{"compound": "antiferrodistortive SrTiO3", "system": "vacancy-La pair (VTi–LaSr), charge -3, atom: Ti with 6 O at 1.78 to 2.05 Å, 3.9 Å from the defect", "method": "PBEsol ΔSCF on r²SCAN geometries", "remark": "such values missed their lab check, which had only other elements", "core-level Ti 2p binding-energy shift (relative to the perfect crystal) [eV]": -0.38}
{"compound": "product complex of the gas-phase silylation Cu(iPr-amd) + Si2Cl6 → Cu(SiCl3) + SiCl3N(C(CH3)(NCH(CH3)2))(CH(CH3)2)", "system": "singlet; iPr-amd: N,N'-diisopropylacetamidinate", "method": "ωB97X-D3(BJ)", "Si-N distance (bond that the reaction forms) [Å]": 1.79, "Si-N Mayer bond order (bond that the reaction forms)": 1.77}
{"compound": "reaction (CH3)2NNH2* → N(CH3)2* + NH2* on Ru(0001) precovered with 0.6 cymene per nm²", "system": "1.59 nm² cell, cymene: p-cymene", "method": "optB88-vdW//rev-vdW-DF2", "remark": "the same calculation in rev-vdW-DF2 missed its lab check on clean surfaces' barriers; any barrier to entering the layer is left out", "energy of the transition state relative to the gas-phase reactant [eV]": -1.28}
{"compound": "amorphous SiO2 between Ru(0001) electrodes with 1.1 more O per nm²", "system": "Si atom (bonded to 3 O at 1.61 to 1.67 Å and 1 Si at 2.51 Å; 1.2 Å from the defect's centre; 3.5 Å into the amorphous SiO2 from the electrode's outer plane) at an O vacancy (3.8 Å into the amorphous SiO2 from the electrode's outer plane) in a stack", "method": "PBEsol ΔSCF on r²SCAN geometries", "remark": "atoms' shifts narrowly missed their lab check; one small model of the interface; the shift's zero is unsure by a few tenths of an eV; the frozen core made Si's shifts 12% too large in test molecules", "core-level Si 2p binding-energy shift (relative to the mean line 3 to 5.5 Å from the metal in the amorphous SiO2 without the defect) [eV]": -1.46, "initial-state part of the Si 2p shift (relative to the mean line 3 to 5.5 Å from the metal in the amorphous SiO2 without the defect) [eV]": -0.44, "final-state (screening) part of the Si 2p shift (relative to the mean line 3 to 5.5 Å from the metal in the amorphous SiO2 without the defect) [eV]": -1.02}
{"compound": "SiH3SiH2 on Ni/Si-terminated NiSi(111) with 8.6 preadsorbed CO per nm²", "system": "lateral cell area: 1.16 nm²", "method": "rev-vdW-DF2", "remark": "the surface itself rearranges; the layer rearranges into a higher form than its reference, and a lower one may exist", "net Bader charge on the adsorbate [e]": 0.21, "work function change on adsorption [eV]": -0.28, "highest harmonic wavenumber of the adsorbate [cm-1]": 2219}
{"compound": "4H-SiC", "space_group": "P63mc", "system": "Ti on C's site, 4H polytype, hexagonal (h) C site, charge +1, 1 unpaired electron, Ti relaxed off the site, like an interstitial beside a vacancy, no free-carrier scattering, 1e20 defects/cm³, averaged over directions", "method": "PBEsol (partly with r²SCAN force constants) + T-matrix and Boltzmann transport", "remark": "the same calculation in r2SCAN missed its lab check on dopants that give free carriers; the defect's scattering is probably a little low; leaves out scattering by the defect's spin or reorientation; from a small supercell, whose images affect the defect strongly", "lattice thermal conductivity at 300 K (with only the defect's force-constant change) [W/(m K)]": 164}
{"compound": "the gas-phase protolysis Ga(OH)2F + H2O → Ga(OH)3 + HF", "method": "collision-limit rate theory on CCSD(T)//ωB97X-D3(BJ)", "remark": "the same calculation in ωB97M-V missed its lab check on rates; no saddle was found, and the real rate may be far lower", "log10 of an upper bound on the rate constant in cm³ molecule⁻¹ s⁻¹ (100 °C, high-pressure limit)": -12.9, "log10 of an upper bound on the rate constant in cm³ molecule⁻¹ s⁻¹ (200 °C, high-pressure limit)": -12.2, "log10 of an upper bound on the rate constant in cm³ molecule⁻¹ s⁻¹ (300 °C, high-pressure limit)": -11.7, "log10 of an upper bound on the rate constant in cm³ molecule⁻¹ s⁻¹ (400 °C, high-pressure limit)": -11.4}
{"compound": "P diffusion away from the bulk at the Si-terminated NbSi2(10-12) surface", "system": "1.0 P/nm², most stable site at 2.15–4.3 Å depth → most stable site at depth ≤ 2.15 Å", "method": "r²SCAN+rVV10 on rescaled rev-vdW-DF2 geometries", "remark": "not checked against measurements; metastable, as a structure with a displaced host atom lies over 1 eV lower; the saddle leads to a state with a displaced host atom; not the effective barrier, as the route passes a lower minimum that would trap the atom", "energy of the saddle point relative to the starting site (without zero-point energy) [eV]": 0.14}
{"compound": "the reaction HCOOH* → CHOH* + O* on Mo(321) precovered with 3.6 N(CH3)2 per nm²", "system": "1.11 nm² cell", "method": "r²SCAN+rVV10//rev-vdW-DF2", "remark": "not checked against measurements; an adsorbed state may be short-lived", "reaction energy (each species adsorbed separately) [eV]": -0.97}
{"compound": "surface reaction Mo(OH)Cl4* + H* → MoCl4* + H2O* on the Si-terminated Mo5Si3(110) surface", "method": "optB88-vdW//rev-vdW-DF2", "remark": "the same calculation in rev-vdW-DF2 missed its lab check; the barrier may be far too high, as the path may not begin at the reactant's lowest pose; only an estimate, as no saddle converged; further bonds break past the saddle", "activation barrier from the separately adsorbed reactants [eV]": 1.87}
{"compound": "β-Si3N4(0001) with 6.0 NH2 and 6.0 NH per nm², then modified (added HF: 1.3 per nm²)", "system": "recoil ejection of NH3 from the surface, kick along the outward normal to the group NH3 as a whole, which has no covalent bonds to the surface and whose N lies 0.64 Å below the highest atom, 1.50 nm² cell at 0 K, one trajectory after a recoil of 0.4487 eV", "method": "r²SCAN molecular dynamics", "remark": "may be off, as the trajectory didn't conserve energy well", "largest displacement in the slab (as the NH3 comes clear) [Å]": 0.19}
{"compound": "V-doped 3C-SiC (F-43m) with 6.25% of the Si sites substituted (3.0×10²¹ cm⁻³)", "system": "periodic impurity array (q = 0), undoped r2SCAN latt. params., site sym. -42m", "method": "DFT (r2SCAN)", "remark": "not checked against measurements; another form is close in energy, and other methods may prefer it", "mean nearest-neighbor distance of V [Å]": 1.965, "displacement of V from the lattice site [Å]": 0.00, "magnetic moment per dopant [μB]": 1, "mean nearest-neighbor distance of the replaced atom in the undoped host [Å]": 1.887, "mean linear lattice strain if the cell were freed [%]": 0.394, "linear lattice strain per dopant density [Å³]": 1.30}
{"compound": "ligand-exchange equilibrium [Hf(OH)2(H2O)6]²⁺ + C3H6O3 ⇌ [Hf(C3H4O3)(H2O)6]²⁺ + 2 H2O in water", "system": "ligand, in any protonation state: L-lactate", "method": "ωB97M-V/SMD//B3LYP-D4 with 12 explicit outer waters", "remark": "not checked against measurements, and ωB97M-V/SMD's mean absolute error on binding constants is 2.5 log units", "log10 of the equilibrium constant at 25 °C": 9.5, "standard Gibbs energy of reaction at 25 °C [kJ/mol]": -54.2}
{"compound": "Fe on Ga's site near the interface of SiO2 on the polar faces of GaN", "system": "3.2 Å into the GaN from interface 1, the Ga face, (0001), of GaN against SiO2", "method": "HISS", "remark": "one site in one model", "transition level above valence band of GaN (0/-1) [eV]": 2.53}
{"compound": "rearranged form of bare monoclinic HfO2(001), then modified (added HCl: 11.4 per nm²)", "system": "recoil ejection of H2O from the surface, COM kick to H2O along the outward normal, 1 O-Hf bond to slab, group's O at depth 2.31 Å from topmost atom, A_cell = 1.06 nm², T = 0 K", "method": "r²SCAN molecular dynamics", "remark": "not checked against measurements; may be off, as the trajectory didn't conserve energy well", "outward kinetic energy left to the H2O once it has escaped (estimated after a recoil of 1.796 eV) [eV]": 0.03}
{"compound": "crystalline SiO2 in the α-cristobalite form, (101) face, with 4.9 F atoms/nm²", "system": "ligand transfer F* + Al(C2H5)3 → C2H5* + AlF(C2H5)2, which hands C2H5 to a top Si atom (originally bonded to 3 O and 1 F), A = 1.63 nm² per surface cell", "method": "r²SCAN+rVV10", "length of the new C-Si bond in the product [Å]": 1.83}
{"compound": "bare Rh(111)", "system": "ordered monolayer of the phosphonic acid C2H7O3P (R-PO(OH)2 → RPO3H* + ½ H2, R = ethyl), 4.6 molecules per nm², 2 per cell", "method": "rev-vdW-DF2", "mean number of bonds to the surface [per molecule]": 3, "mean bond length from the molecule's O to the surface's Rh [Å]": 2.25}
{"compound": "Ti/Pt(100), single adatom at a close-packed step", "method": "DFT (PBEsol)", "remark": "the same calculation in r2SCAN+rVV10 missed its lab check on barriers; the adatom is metastable, as it's lower once it enters or rearranges the surface", "hopping barrier on the upper terrace [eV]": 1.361, "hopping barrier along the step's foot [eV]": 0.962, "barrier for descending the step by a hop, from its upper edge [eV]": 1.554, "Ehrlich-Schwoebel barrier by a hop (descent saddle less terrace saddle) [eV]": 0.485, "barrier for descending the step by exchange, from its upper edge [eV]": 0.465, "Ehrlich-Schwoebel barrier by exchange (descent saddle less terrace saddle) [eV]": -0.604}
{"compound": "hydrogen-doped TiO2 in the anatase (I41/amd) structure (H on 3.12% of O sites, 1.8×10²¹ H atoms per cm³)", "system": "neutral dopants in a periodic supercell, undoped r2SCAN lattice parameters, without SOC", "method": "TASK on r²SCAN geometries", "remark": "the same calculation in HSE06 missed its lab check", "calculated change in the band gap on doping (between the host-like band edges) [eV]": 0.189}
{"compound": "gaseous Mo(C2H4)(CO)4", "system": "name: tetracarbonyl(ethylene)molybdenum", "method": "binary-encounter-Bethe (BEB) theory on G0W0 levels//ωB97X-D3(BJ)", "remark": "not checked against measurements", "electron-impact ionization rate coefficient (Maxwellian electrons, kT = 2 eV) [m³/s]": 1.1e-15, "electron-impact ionization rate coefficient (Maxwellian electrons, kT = 3 eV) [m³/s]": 6.6e-15, "electron-impact ionization rate coefficient (Maxwellian electrons, kT = 5 eV) [m³/s]": 3.5e-14, "electron-impact ionization rate coefficient (Maxwellian electrons, kT = 10 eV) [m³/s]": 1.7e-13}
{"compound": "amorphous InGaZnO_x (In/Ga/Zn molar ratio 2/1/3)", "system": "Zn atom (bonded to 4 O; 3.83 Å from the defect) at interstitial H (charge -1; as a hydroxyl; nearest metals Zn at 2.3 Å, Zn at 2.4 Å, Ga at 2.7 Å, Zn at 2.9 Å and Ga at 3.0 Å)", "method": "LAK on r²SCAN geometries", "remark": "such values missed their lab check; a learned potential made the glass; it may ionize in a larger cell; metals trap two of the electrons, and in HSE06 such forms are almost never as stable as charge +1; the sign means little, as η is near 1", "quadrupole coupling C_Q of ⁶⁷Zn [MHz]": -23.5}
{"compound": "Ga-Zn-O in the amorphous phase (Ga:Zn at. ratio 1:5)", "system": "O atom (neighbours Zn at 1.93 Å (which has 3 O), Zn at 1.97 Å (4 O), Zn at 2.01 Å (4 O), Zn at 2.02 Å (4 O); 2.79 Å from the defect) at an O vacancy (charge 0; the missing O was bonded to 5 Zn; nearest metals Zn at 1.9 Å, Zn at 2.0 Å, Zn at 2.1 Å, Zn at 2.4 Å and Zn at 2.6 Å)", "method": "LAK with a full core hole on r²SCAN geometries", "remark": "such values missed their lab check; a learned potential made the glass", "shift of the onset of the O K-edge absorption (relative to the same atom without the defect) [eV]": -0.17, "shift of the centroid of the O K-edge absorption (relative to the same atom without the defect) [eV]": -0.03}
{"compound": "HfZrO4", "space_group": "Pc", "system": "W-N pair (WHf–NO), polar orthorhombic phase, Hf and Zr in alternate (001) planes, charge -1, spin 1, on the O site with 2 Hf and 2 Zr at a mean 2.19 Å, about C1 symmetry, nucleus: W with 1 N at 2.05 Å and 6 O at 2.06 to 2.30 Å, part of the defect and with the most spin", "method": "DD-PBE0 on HSE06 geometries", "remark": "transition-metal guests' couplings missed their lab check; the orbital term is left out, and may be large; the isotropic part lacks core polarization", "axial ¹⁸³W hyperfine coupling b (A∥ = a + 2b) [MHz]": 8.70}
{"compound": "HF2⁻ attack on an AlF2(H2O)-NHAl(OH)2(H2O) cluster representing AlN with Al–N bond rupture in aqueous medium", "system": "3 extra explicit H2O, [etchant] = 1 M, incoming ligand coordinates to the metal first", "method": "PBE0-D3(BJ)/SMD//B3LYP-D4", "remark": "this method missed its lab check; includes the metal's uptake of water; the metal may hold too few waters; forms with a further bridge, which can be much lower, were left out", "Gibbs energy of the reactant complex relative to the separated reactants (25 °C) [kJ/mol]": 1.3, "Gibbs energy of the first transition state relative to the separated reactants (Al-F forms, 25 °C) [kJ/mol]": 16.8, "Gibbs energy of the first intermediate relative to the separated reactants (with the bond whole and a new group other than water on the metal, 25 °C) [kJ/mol]": -34.9, "Gibbs energy of the second transition state relative to the separated reactants (Al-F forms, 25 °C) [kJ/mol]": -7.7, "Gibbs energy of the second intermediate relative to the separated reactants (with the bond whole and a new group other than water on the metal, 25 °C) [kJ/mol]": -36.6, "Gibbs energy of the third transition state relative to the separated reactants (Al-N breaks, 25 °C) [kJ/mol]": -1.2}
{"compound": "Al(CH3CH(CH2)CH3)2(Me-amd) adsorbed on Al/Cu-terminated θ-CuAl2(101)", "system": "Me-amd: N,N'-dimethylacetamidinate", "method": "rev-vdW-DF2", "shortest bond from adsorbate Al to surface Cu [Å]": 2.56, "shortest bond from adsorbate N to surface Al [Å]": 1.92, "Al-C bond length within the adsorbate [Å]": 2.01, "longest C-C bond length within the adsorbate [Å]": 1.54, "longest C-N bond length within the adsorbate [Å]": 1.47, "Al-N bond length within the adsorbate [Å]": 2.00}
{"compound": "amorphous InGaZnO_x (In/Ga/Zn molar ratio 4/1/1)", "system": "O atom (of a hydroxyl; neighbours In at 2.20 Å (which has 6 O), In at 2.32 Å (6 O); H at 0.980 Å; 0.98 Å from the defect) at interstitial H (charge -1; as a hydroxyl; nearest metals In at 2.5 Å, In at 2.7 Å, In at 2.8 Å, In at 3.2 Å and In at 3.3 Å)", "method": "LAK ΔSCF on r²SCAN geometries", "remark": "a learned potential made the glass; metals trap two of the electrons, and in HSE06 such forms are almost never as stable as charge +1; includes a lasting rearrangement of the glass; without the cell's charged background, about 0.2 eV higher per unit of positive charge", "core-level O 1s binding-energy shift (relative to its element's mean in the defect-free film) [eV]": 0.66}
{"compound": "diffusion of the pair of substitutional Cl and a vacancy on Si sites along the (131) twin boundary in C54 TiSi2", "system": "with a the shortest axis and c the longest", "method": "DFT (r2SCAN)", "remark": "not checked against measurements", "segregation energy from the same defect in bulk TiSi2 (negative if bound) [eV]": -1.52}
{"compound": "a shorted capacitor of polar (Pca21) Hf0.5Zr0.5O2 (111) between Pt(111) electrodes", "system": "8 cation planes thick, ordered alloy, fcc Pt strained to fit the film, abrupt single-domain model, polarization counted from cubic fluorite, at the interface that the polarization points toward", "method": "r²SCAN+rVV10", "remark": "not checked against measurements; an electrode reconstructed", "areal density of contacts from the film's Zr to the electrode's Pt [per nm²]": 13.3, "shortest length of contacts from the film's Zr to the electrode's Pt [Å]": 2.88, "mean length of contacts from the film's Zr to the electrode's Pt [Å]": 3.25}
{"compound": "gas-phase complex formed between RuCl4 and (CH3)2NNH2 before protolysis releases HCl and leaves Ru(CH3N(CH3)NH)Cl3", "system": "singlet state", "method": "PBE0-D3(BJ)//ωB97X-D3(BJ)", "remark": "not checked against measurements; a ground state's spin is unsure", "enthalpy at 298 K relative to the separated reactants [kJ/mol]": -116.0}
{"compound": "wurtzite ZnO", "system": "Ga-Cu pair (GaZn–CuZn), charge +1, spin 1/2, about C1 symmetry, nucleus: O with 1 Cu at 1.92 Å and 3 Zn at 1.95 to 2.00 Å, 1.92 Å from the atom with the most spin", "method": "PBEsol on HSE06 geometries", "isotropic ¹⁷O hyperfine coupling a [MHz]": -9.86, "axial ¹⁷O hyperfine coupling b (A∥ = a + 2b) [MHz]": -14.4, "quadrupole coupling eQVzz/h of ¹⁷O [MHz]": -1.41, "net spin on the atom (in its Voronoi cell) [electrons]": 0.086}
{"compound": "one Si guest atom on free-standing monolayer h-BN with a double vacancy (two neighbouring atoms removed)", "method": "r²SCAN+rVV10", "remark": "r2SCAN+rVV10 missed the one such barrier measured", "energy relative to the free atom (at the transition state for passing through) [eV]": -8.61, "energy relative to an adatom on the pristine sheet (at the transition state for passing through) [eV]": -7.86}
{"compound": "bare anatase TiO2(101)", "system": "C atom (in C3H7O; bonded to H, O and 2 C) of the adsorbed product of the step Ti(OiPr)4 → Ti(OiPr)3* + OiPr*, coverage 0.86 per nm²", "method": "HSE06 ΔSCF on r²SCAN+rVV10 geometries", "remark": "its lab check passed, but had no case like this; the product may have lower forms", "core-level C 1s binding energy (from the vacuum level of the adsorbate-free surface, calibrated to one measured line) [eV]": 291.74}